When CaGe (space group Pnma) is calculated with DFT-r2SCAN, the density ρ is 3.81 g/cm^3, the energy above the lowest-energy combination of other phases is 9 meV per atom, the crystal binding energy relative to isolated atoms is 3.73 eV/atom and the density of states at the Fermi level is 0.33 per eV per atom.
We ran r²SCAN+rVV10 on Ge3Mo2O12 (space group C2/c) and found that its magnetic moment per atom is 0.00 μ_B/atom.
We ran DFT-r2SCAN on ZrNi2Cu3 (space group Imm2) and found that its density ρ is 8.65 g/cm^3, its energy above the lowest-energy combination of other phases is 10 meV per atom, its crystal binding energy relative to isolated atoms is 4.68 eV/atom and its density of states at the Fermi level is 0.69 per eV per atom.
We ran DFT-r2SCAN on GeNb2Mo2S8 (space group Cmce) and found that its magnetic moment per atom is 0.00 μ_B/atom.